First-principles data

| Compound | Space group | System | Method | Remark | Surface energy [J/m2] |
|---|---|---|---|---|---|
| SrY₂Ni₄Ga₂ (010) surface | C2/m | thickness t = 6.1 Å | HSE06 | doubtful: it includes the strain energy of another functional's geometry | 1.31 |
| Mg4IrPtIn2 | P-6m2 | (11-20) surface, 11.5 Å film | HSE12 | doubtful: it includes the strain energy of another functional's geometry | 1.14 |
| MoPt₄ (100) surface | I4/m | thickness t = 12.4 Å | PET-OMat-S (machine-learned potential) | - | 2.40 |
| MgTiIrAl (110) surface | F4̄3m | thickness t = 8.8 Å | PET-OMAD-S (machine-learned potential) | - | 1.57 |
| Cs₄ZnAs₂ (112̄0) surface | R3̄m | thickness t = 6.2 Å | PBEsol | - | 0.17 |
| Pb₆STe₅ (101̄0) surface | P3̄m1 | thickness t = 11.7 Å | PET-OMat-S (machine-learned potential) | - | 0.30 |
| TiPo (112̄0) surface | P6₃/mmc | thickness t = 3.7 Å | TM | doubtful: it includes the strain energy of another functional's geometry | 0.64 |
| FeGeO3 clinopyroxene | C2/c | (001) surface, 10.0 Å film | vdW-DF | doubtful: it includes the strain energy of another functional's geometry | 1.07 |